{"formula": "CaAl2O4", "sg": "P21/c", "xc": "PBEsol", "calculated direct band gap [eV]": 4.49}
{"formula": "tetragonal HfO2", "xc": "HSE06", "calculated direct band gap [eV]": 6.44, "calculated fundamental gap including spin–orbit effects [eV]": 6.37, "experimental value": "HfO2 (phase not stated): smallest direct gap 5.9 eV, band gap 5.8 eV (approximate)"}
{"formula": "Bi2GeO5", "sg": "Cmc21, orthorhombic", "xc": "HSE06", "calculated direct band gap [eV]": 3.86, "calculated fundamental gap including spin–orbit effects [eV]": 3.48, "experimental value": "Bi2GeO5 (orthorhombic, Cmc21): optical gap 3.35 eV (powder, nanostructure, from absorption edge near 370 nm, nanosheet microflowers, UV-vis diffuse reflectance)"}
{"formula": "TiNb3O6", "sg": "R-3, rhombohedral", "xc": "HSE06", "calculated direct band gap [eV]": 1.54}
{"formula": "wurtzite BeO", "xc": "HSE06", "calculated direct band gap [eV]": 9.57, "experimental value": "band gap 10.5 eV (wurtzite, approximate value)"}
{"formula": "BiZn2O2(PO4)", "sg": "Pnma", "xc": "r2SCAN+rVV10", "calculated direct band gap [eV]": 3.49}
{"formula": "α-Li3AlH6", "xc": "HSE06", "calculated direct band gap [eV]": 4.92}
{"formula": "Ho2CF2", "sg": "P-3m1", "xc": "HSE06+D3", "remark": "4f levels left out", "calculated direct band gap [eV]": 2.12}
{"formula": "Sr(OH)I", "sg": "Pnma, orthorhombic", "xc": "HSE06", "calculated direct band gap [eV]": 4.87}
{"formula": "reidite (ZrSiO4)", "sg": "I41/a", "xc": "HSE06", "calculated direct band gap [eV]": 6.11, "calculated fundamental gap including spin–orbit effects [eV]": 6.00, "experimental value": "ZrSiO4 (amorphous): band gap 6.0 eV"}
{"formula": "TlAg(SeO4)2", "sg": "C2/m, monoclinic", "xc": "HSE06", "calculated direct band gap [eV]": 2.18, "mass density [g/cc]": 5.20, "energy relative to competing phases [meV atom⁻¹]": -1}
{"formula": "Sc3Ga5O12", "sg": "Pm, monoclinic", "xc": "HSE06", "calculated direct band gap [eV]": 4.87}
{"formula": "AgHgSI", "sg": "P212121", "xc": "HSE06", "calculated direct band gap [eV]": 2.48, "calculated fundamental gap including spin–orbit effects [eV]": 2.38}
{"formula": "antiperovskite Ca3BiN", "xc": "r2SCANh", "calculated direct band gap [eV]": 1.19, "calculated fundamental gap including spin–orbit effects [eV]": 0.80, "mass density [g/cc]": 4.89, "energy relative to competing phases [meV atom⁻¹]": -136}
{"formula": "Mg2GaPN4", "sg": "Pc, monoclinic", "xc": "HSE06", "calculated direct band gap [eV]": 5.23}
{"formula": "BaZnO2", "sg": "P3121, trigonal", "xc": "HSE06", "calculated direct band gap [eV]": 3.96}
{"formula": "Sb2Te2S", "sg": "R-3m", "xc": "HSE06", "calculated direct band gap [eV]": 0.50}
{"formula": "Sn2Sb2Se5", "sg": "P-3m1, trigonal", "xc": "HSE06", "calculated direct band gap [eV]": 0.38}
{"formula": "CaLu2O4", "sg": "Fd-3m", "xc": "HSE06", "calculated direct band gap [eV]": 5.50, "mass density [g/cc]": 7.15, "energy relative to competing phases [meV atom⁻¹]": 25, "experimental value": "CaLu2O4 (CaFe2O4 type, Pnma): density 8.09 g/cm³ (single crystal, X-ray diffraction)"}
{"formula": "wurtzite-derived Mg2SbN3", "xc": "HSE06", "calculated direct band gap [eV]": 2.70, "calculated fundamental gap including spin–orbit effects [eV]": 2.70}
{"formula": "Ba2LaTaO6", "sg": "C2/m, monoclinic", "xc": "r2SCAN", "calculated direct band gap [eV]": 4.24}
{"formula": "Ca6TiO8", "sg": "Fm-3m, cubic", "xc": "r2SCANh", "calculated direct band gap [eV]": 4.92, "mass density [g/cc]": 3.33, "energy relative to competing phases [meV atom⁻¹]": 14}
{"formula": "half-Heusler YPdSb", "sg": "F-43m, cubic", "xc": "HSE06", "calculated direct band gap [eV]": 1.35}
{"formula": "VO(SeO3)", "sg": "P21/c, monoclinic", "xc": "r2SCAN+U", "calculated direct band gap [eV]": 1.77}